Computed values

Calculations on adsorbed Rh(C₂H₄)₂(acac) on rhodium (111) carrying 6.4 CH₃/nm² (1.57 nm² cell, acac: acetylacetonate) with RPBE//rev-vdW-DF2 (remark: the same calculation in rev-vdW-DF2 missed its lab check on clean surfaces; it may split as it lands; it binds differently on the clean surface) yield a ΔE_ads relative to the clean surface (positive = weaker adsorption) of 0.00 eV.
With r²SCAN+rVV10, we obtain for the band of the O-H stretch of weakly hydrogen-bonded OH bonded to Si (the higher in wavenumber of 2 such; 2 modes per cell) at the reacting site before the step O-HfCl3* + O → O-HfOCl2* + Cl (earlier: HfCl4 binds at O-H and loses Cl as HCl) on (101) surface of α-cristobalite SiO₂ with 4.9 Q³ silanols/nm² (1.6 nm² cell) (remark: such values missed their lab check in r2SCAN+rVV10) an intensity-weighted centroid of the harmonic frequencies of 3781 cm⁻¹ and a harmonic wavenumber after deuteration (H → D) of 2754 cm⁻¹.
With PBEsol, we obtain for the band of the O-H stretch of hydrogen-bonded OH bonded to two Hf (the lower in wavenumber of 2 such; one mode per cell) at the reacting site after the step N-H* + HfCl4 → N-HfCl3* + HCl on aminated m-HfO₂(001) (bridging NH₂: 3.8 nm⁻², bridging OH: 3.8 nm⁻²) (1.1 nm² cell) (remark: not checked against measurements; the product may have lower forms; rough, from few k-points) a per-cell infrared absorption intensity summed over x and y in the surface plane of 4400 km/mol.
Calculations on the reaction Ru(EtCp)(dmpd)* → Ru(EtCp)* + dmpd* on Ru(10-15) (dmpd: 2,4-dimethylpentadienyl) with harmonic transition-state theory on optB88-vdW//rev-vdW-DF2 (remark: the same calculation in rev-vdW-DF2 missed its lab check on barriers; an adsorbate's ring lies on the surface, and has nearly left its metal) yield a log10(k_rev/s⁻¹) at 300 °C, per site at unit coverages of -7.7.
With HISS + one-dimensional multiphonon theory with HSE06 coupling, we obtain for Sn substituting for Zr in monoclinic O₂Zr (net spin 0 μB at charge 0 and 1 μB at charge -1) (remark: one charge is never the lowest (negative U); from an extrapolated curve; near or past the s-wave limit, so it only shows fast capture; such values missed their lab check badly, and real capture can be far faster) a direct multiphonon electron capture cross-section at 300 K, charge state 0 of 4.3e-14 cm².
Calculations on the reaction Al-O + H2O → Al-OH + H-O of one molecule with one Al-O bond in a-LaAlO₃ (at the bond with the lowest transition state found) with PBE0-D3(BJ) on r²SCAN+rVV10 geometries (remark: barely checked against measurements; a learned potential made the glass; probably about 0.2 eV too low, to judge by coupled cluster on molecules; the search is unsure in glasses with a metal; the molecule may have easier ways to react; the attacked bond doesn't fully break; includes the molecule's move from another atom, where it may react more easily) yield a reaction barrier measured from the molecule's most stable state beside the bond of 0.08 eV.
Calculations on the reaction Mg(C5H5)2(g) + NH2* → NH(MgC5H5)* + C5H6(g) (exchange with a surface group; the two bonds swap partners) at a surface Ga atom on otherwise H-covered In0.25Ga0.75N(0001) (H on three top atoms in four, a neighbouring Ga bears H, 1.11 nm² cell) with r²SCAN+rVV10 (remark: not checked against measurements; a barrierless path may exist; a higher saddle may lie on the way; one random arrangement of the alloy; the saddle covers only a later part of the step; the saddle covers only part of the step) yield a ΔE‡_rev (referenced to an intermediate) of 1.13 eV.
With rev-vdW-DF2//r²SCAN+rVV10, we obtain for the reaction N(g) → N(surface) on TiSi₂(C54)(001), rearranged from the bare surface, at 7.7 adsorbed N per nm² (1.57 nm² cell) (remark: not checked against measurements; a rebuilt layer, which a real surface needn't reach) a mean differential reaction energy over the range from zero to this coverage of -6.62 eV.
Calculations on the reaction O-H* + Ti(NEt2)4 → O-Ti(NEt2)3* + HNEt2 (first ligand exchange) on OH-terminated anatase TiO₂(001) with 4.7 terminal OH groups per nm² (1.28 nm² cell) with r²SCAN+rVV10 (remark: not checked against measurements) yield an E_rxn (separated products vs. separated reactants) of -1.54 eV, a best-site reaction energy including product desorption, from separated reactants to separated products (best of the sites found) of -1.93 eV, a ΔE_rxn from the separated reactants to the adsorbed products, prior to desorption of -1.81 eV and a ΔE_des of the gaseous product of 0.27 eV.
With r2SCAN, we obtain for an H atom (of a hydroxyl; nearest O at 0.969 and 2.73 Å; its O has Ga at 1.88 Å (which has 4 O), Zn at 2.07 Å (4 O)) at interstitial H (charge -1; as a hydroxyl; nearest metals Ga at 2.4 Å, Zn at 2.6 Å, In at 3.0 Å, Ga at 3.1 Å and Ga at 3.5 Å) in amorphous In-Ga-Zn oxide (In:Ga:Zn = 1:2:1) (remark: such values missed their lab check, which had only other elements; a learned potential made the glass; it may ionize in a larger cell; metals trap two of the electrons, and in HSE06 such forms are almost never as stable as charge +1) a ²H quadrupole coupling constant C_Q of 0.295 MHz and an asymmetry ηQ of the quadrupole coupling tensor of 0.07.
With HSE06, we obtain for Ag substituting for Ga in beta-Ga₂O₃ [C2/m] (charge -1, spin 1/2, on the Ga site with 6 O at a mean 2.00 Å, about C1 symmetry, nucleus: O with 2 Ga at 1.81 to 1.90 Å and 1 Ag at 2.15 Å, 2.15 Å from the atom with the most spin) a Np↑ − Np↓ in the atom's PAW sphere of 0.105 electrons.
With r2SCAN, we obtain for a Zn atom (bonded to 4 O at 1.89 to 2.04 Å) in amorphous In-Zn oxide (In:Zn = 1:3) (defect-free, quenched sample 6) (remark: such values missed their lab check; a learned potential made the glass) a ⁶⁷Zn quadrupole coupling C_Q (eQV_zz/h) of 23.6 MHz and an asymmetry ηQ of the quadrupole coupling tensor of 0.45.
With PBEsol ΔSCF on r²SCAN+rVV10 geometries, we obtain for an F atom (in ClF2; bonded to Cl) of reacted ClF3 (split into ClF2 (on O and Zn) and F (on Zn)) on wurtzite (B4) ZnO with a bare (101̄0) surface (coverage 0.75 per nm²) (remark: its lab check passed, but had no case like this; other products may be lower; less sure, as electrons probably drifted into a level that the hole pulls down) a F 1s core ionization energy (relative to the vacuum level of the surface with no adsorbate, calibrated using one experimental peak) of 690.18 eV.
Calculations on the gas-phase abstraction Si(CH3)3(N(CH3)2) + Br → Si(CH2)(CH3)2(N(CH3)2) + HBr with collision-limit rate theory on PW6B95-D3(BJ)//ωB97X-D3(BJ) (remark: no saddle was found, and the real rate may be far lower) yield an upper-bound log₁₀[k∞(100 °C)/(cm³ molec⁻¹ s⁻¹)] of -16.1, an upper-bound log₁₀[k∞(200 °C)/(cm³ molec⁻¹ s⁻¹)] of -14.3, an upper-bound log₁₀[k∞(300 °C)/(cm³ molec⁻¹ s⁻¹)] of -13.1 and an upper-bound log₁₀[k∞(400 °C)/(cm³ molec⁻¹ s⁻¹)] of -12.3.
With HSE06 on r²SCAN+rVV10 geometries, we obtain for wurtzite ZnO doped with 25% Be on the cation sites ((0001) film at +1% biaxial strain, one quasi-random Zn36Be12O48 cell, lowest unconstrained path found for polarization reversal in 48 formula units) a calculated bandgap energy (at the transition state) of 3.39 eV.
Calculations on the reaction GaMe3 → GaMe2* + Me* (dissociative adsorption) on clean TiN(100) (1.16 nm² cell) with r²SCAN+rVV10 (remark: its electronic state is in doubt; the saddle may be that of another motion) yield a d(Ga–C) at the TS (bond cleaved) of 3.61 Å and a lower bound on the imaginary vibrational wavenumber of the transition state of 21 cm⁻¹.
Calculations on the vacancy-S pair (V_Ga–S_P) in GaP (charge 0, spin 1, about C3v symmetry, nucleus: Ga with 4 P at 2.36 to 2.37 Å, 4.63 Å from the atom with the most spin, mean of 3 alike) with r²SCAN on HSE06 geometries yield a spin-up minus spin-down electron count in the atom's Voronoi cell of -0.001 electrons.
Calculations on a Ga atom (with a share of the trapped electrons; neighbours O at 1.88, 1.88 and 1.91 Å; nearest metal In at 2.58 Å; 3.11 Å from the defect) at an O vacancy holding one H (charge -1; as H on metal; the missing O was bonded to 3 In; nearest metals In at 1.8 Å, In at 2.3 Å, In at 2.5 Å, Zn at 2.9 Å and Ga at 3.0 Å) in amorphous In-Ga-Zn oxide (In:Ga:Zn = 2:3:1) with HSE06 ΔSCF on r²SCAN geometries (remark: not checked against measurements; a learned potential made the glass; metals trap two of the electrons, and in HSE06 such forms are almost never as stable as charge +1; without the cell's charged background, about 0.2 eV higher per unit of positive charge) yield an EB(Ga 2p) − ⟨EB(Ga 2p, defect-free film)⟩ of -0.41 eV.
Calculations on the reaction SiH4(g) → SiH3* + H* (dissociative adsorption; SiH3 goes to the As atom and H to the In atom) at a threefold atom at the trench's edge and the dimer atom that it bears (bare In and bare As) on clean InAs(001)-β2(2×4) (2.96 nm² cell) with HSE06-D3(BJ)//r²SCAN+rVV10 (remark: r2SCAN+rVV10 missed its lab check on barriers) yield a surface reaction barrier from the adsorbed reactant, E_act of 1.26 eV, a TS energy vs. separated reactants of 0.76 eV, a reverse barrier of 1.37 eV and an energetic span δE, max(Ej − Ei) with state j after state i of 1.26 eV.
With harmonic transition-state theory on optB88-vdW//rev-vdW-DF2, we obtain for the reaction Si2Cl6* → 2 SiCl3* on Si-terminated IrSi(011) (axes b < a < c) precovered with 19.1 Ir per nm² (1.57 nm² cell) (remark: the same calculation in rev-vdW-DF2 missed its lab check on clean surfaces' barriers; the surface itself rearranges; DFT didn't follow the whole path; the saddle is mainly another motion than the bond's breaking; may be too fast, as any rise to the separated fragments isn't counted) a decadic logarithm of the forward rate coefficient in s⁻¹ at 200 °C of 5.9, a decadic logarithm of the forward rate coefficient in s⁻¹ at 300 °C of 7.0 and a decadic logarithm of the forward rate coefficient in s⁻¹ at 400 °C of 7.8.
With RPBE//r²SCAN+rVV10, we obtain for 4H-SiC(0001̄) with a full H monolayer on the surface C atoms, after 12.2 nm⁻² of the H have been replaced by I (0.98 nm² cell) (remark: a rebuilt layer, which a real surface needn't reach; on the hexagonally stacked one of this polytype's two terraces; r2SCAN+rVV10 missed its lab check on level shifts) a vacuum-level shift ΔE_vac from the unmodified surface, with the slab-interior potential as reference of 1.83 eV.
With r2SCAN, we obtain for diffusion of interstitial Na in N₂TaTi [I4₁/amd] (an ordered alloy) (remark: not checked against measurements) a diffusion barrier along [100] of 0.99 eV, an Em (3D) of 1.11 eV, a solution energy at the highest saddle point, relative to bulk Na of 9.17 eV, a ΔE (true interstitial − most stable form, on a host atom's site) of 0.30 eV and a diffusion barrier between interstitial sites, excluding paths that rest on a host atom's site of 0.78 eV.
With r²SCAN molecular dynamics, we obtain for one impact of a neutral 25 eV H atom on restructured model of amorphous Si₃N₄ containing NH₂ and NH (incident along the normal, aimed at a point 0.1 Å from the highest Si atom, on a line that passes 0.60 Å from H 0.7 Å above the top and 0.66 Å from N at the top, slab at 0 K) (remark: one trajectory, not a mean; a learned potential made the glass) a maximum recoil energy Er,max of H slab atoms of 2.00 eV.
With HSE06, we obtain for the Cu-Ca pair (Cuᵢ–Ca_Al) in α-Al₂O₃ [R3̄c] (in its lowest form at each charge) (remark: not checked against measurements) a (0/1+) charge transition level above the VBM of 3.15 eV, a dε(+1/0)/dP, referenced to the VBM of -8 meV/GPa and a pressure coefficient of the (+1/0) transition level relative to the conduction band, as depth below the CBM of 60 meV/GPa.
With ωB97M-V/SMD//B3LYP-D4, we obtain for the first intermediate species in the mechanism by which HF₂⁻ splits the Si–O linkage of SiF₃–OSi(OH)₃ (a molecular cluster model of SiO₂) in water (6 further explicit waters, etchant at 1 mol/L, associative path; at this point: adduct) a Wiberg bond order (WBO) of the silicon–oxygen bond to the leaving group of 0.69, an IAO partial charge of the central Si of 2.05 e and a q_IAO(leaving O) of -1.03 e.
Calculations on the reaction O-H* + TiCl4 → O-TiCl3* + HCl (first ligand exchange) on AlN(101̄0) with every surface Al capped by one OH and every surface N by one H (0.93 nm² cell) with r²SCAN+rVV10 (remark: other bonds change too) yield a ΔZPE‡ relative to the adsorbed pre-reaction complex of 0.00 eV, a ZPE contribution to the barrier height measured from the separated reactants of 0.03 eV and a ΔZPE (separated reactants → separated products) of -0.09 eV.
Calculations on the reaction CH3* + H* → CH4(g) (recombinative desorption) at two bonded surface atoms (In-CH3 and P-H) on otherwise clean InP(110) (1.47 nm² cell) with transition-state theory on ωB97M-V//r²SCAN+rVV10 (remark: r2SCAN+rVV10 missed its lab check on barriers; a higher saddle may lie on the way) yield a log10 k (k in s⁻¹) at 400 °C of -1.8, a log10 k (k in s⁻¹) at 550 °C of 0.9 and a log10 k (k in s⁻¹) at 700 °C of 2.8.
With optB88-vdW//rev-vdW-DF2, we obtain for AlH3(N(CH3)3) adsorbed on Ir(111) precovered with 1.9 hfac per nm² (1.61 nm² cell, hfac: hexafluoroacetylacetonate) (remark: the same calculation in rev-vdW-DF2 missed its lab check on clean surfaces; it may split as it lands) a chemisorption or physisorption energy (negative if bound) of -4.86 eV.
Calculations on the gas-phase addition Mo((CH3)3CN)2(N(CH3)2)2 + HCl → Mo((CH3)3CNH)((CH3)3CN)(N(CH3)2)2Cl with PBE0-D3(BJ)//ωB97X-D3(BJ) (remark: not checked against measurements) yield an enthalpy barrier at 298 K with respect to the free reactants on the singlet potential energy surface of -46.5 kJ/mol.
With harmonic transition-state theory on r²SCAN+rVV10//rev-vdW-DF2, we obtain for the reaction Sc(Me-amd)Cp2* → Sc(CH3NC(CH3)NCH2)Cp2* + H* on Al/Sc-terminated Al3Sc(111) precovered with 2.0 (Cp) per nm² (2.03 nm² cell, Me-amd: N,N'-dimethylacetamidinate) (remark: the same calculation in rev-vdW-DF2 missed its lab check on clean surfaces' barriers; may be too fast, as any rise to the separated fragments isn't counted) a decadic logarithm of the forward rate coefficient in s⁻¹ at 200 °C of 0.6, a decadic logarithm of the forward rate coefficient in s⁻¹ at 300 °C of 2.5 and a decadic logarithm of the forward rate coefficient in s⁻¹ at 400 °C of 3.9.
With PBEsol ΔSCF on r²SCAN+rVV10 geometries, we obtain for an O atom (bonded to C and Ti, and to Cu of the surface; one of 3 alike) of intact adsorbed Ti(OiPr)4 on bare Cu(111) (coverage 0.67 per nm²) (remark: not checked against measurements) a core-level O 1s binding-energy shift (relative to O bonded to C and Ti in gaseous Ti(OiPr)4, after adding the adsorbate-free surface's work function) of 0.18 eV.
With HSE06 at r²SCAN's lattice, we obtain for Na on Ga's site in wurtzite GaN [P63mc] (charge 0, Cs but nearly C3v symmetry, local vibrational mode: the 2nd highest of 4, mainly a stretch of N-Na, in a phonon gap) (remark: its lab check passed, but had no case like this) a harmonic frequency of 496 cm⁻¹.